First-principles data

crystal  space group  observed  theory  remark  energy of formation [eV/atom]
tin(II) telluride  #216  SnTe (Fm-3m): formation enthalpy -61.9 kJ/mol (298.15 K)  PBEsol+SOC  doubtful: it includes the strain energy of another functional's geometry  0.1
TiPt2Al5  #10  -  DFT-LDA  -  -0.6
SrPdFeAl5  Imm2  -  DFT (PBEsol)  -  -0.4
In2Al4P3As3  #156  -  r2SCAN meta-GGA  -  -0.6
PbZrSn2O7  #11  -  HSE06 hybrid DFT  -  -2.1
Ir2PtNi  #123  -  HSE06 hybrid DFT  doubtful: it includes the strain energy of another functional's geometry  0.1
CFN  P4/nmm  -  r2SCAN+rVV10  -  -0.1
In2B2N3As  P3m1  -  rev-vdW-DF2  -  0.1
Pb2Zn4SSe5  #156  -  DFT (PBEsol)  -  -0.5
LuScP2  #166  -  MACE-MPA-0 (machine-learned potential)  -  -1.5
FeCoPtNi  #47  -  rMS-RPBEl  doubtful: it includes the strain energy of another functional's geometry  -0.2
Nb2W7  #164  -  SCAN  doubtful: it includes the strain energy of another functional's geometry  0.0